## CoNiSi$_2$ (P4mm)
GGA-PBEsol results
computed energy gap: 0.0 eV